[LAK] ScCuCoGa (F-43m) (remark: doubtful: a missing or small moment may come from starting with too little spin, or none): heat of formation = -0.19 eV atom⁻¹
[DD-RSH-CAM] RbAu2SbSe4 (I222), at 1.5 GPa: calculated minimum vertical band gap = 1.732 eV
[PBEsol+DMFT] ordered Al3Mo0.5W0.5Co2 (I4/mmm), on the lattice of Ti6MoWCo4: largest long-lived d-shell local moment in the paramagnetic state = 0.443 Bohr magnetons, largest instantaneous d-electron local moment = 1.844 Bohr magnetons, mass enhancement m*/m = 1.525
[HISS+SOC] W3TiC4 (Pmm2): density of states N(E) averaged over approximately EF ± 0.2 eV = 0.290 states/eV per atom